SrCaZr2O6 in I-42m, +1% uniaxial strain along [001] | DFT (PBEsol) | calculated E_g: 3.73 eV
MgCdZn2O4 in C2, Amm2 order | PBE0 | calculated E_g: 2.99 eV